DFT results

Cd2SeTe (R3m) by WC (remark: doubtful: the gap is so narrow that the bands may be crossed or inverted) → theoretical smallest direct gap 0.044 eV